Computed values

## clean m-ZrO2(001), reacted MeOH (split into CH3O (on Zr) and H (on O)), 0.93 nm⁻² coverage
r²SCAN on r²SCAN+rVV10 geometries results
remark: the surface is metastable, as it has a lower form; other products may be lower
ΔE_vac (adsorbate-covered minus adsorbate-free surface): -0.43 eV

## HNMe2 adsorbed on Cu(100), with half a layer of Cl in fourfold hollows (c(2×2)), coverage 0.99 per nm², intact
r²SCAN+rVV10 results
min. nonbonded d(H···Cl), H in adsorbate, Cl in surface: 2.89 Å